Crystal; Space group; Case; Functional; Remark; Cell spin magnetic moment [μB]
SbFeO3; R3c; neutral oxygen-site vacancy (V(O)), 30-site supercell; DFT (PBEsol); doubtful; 0.029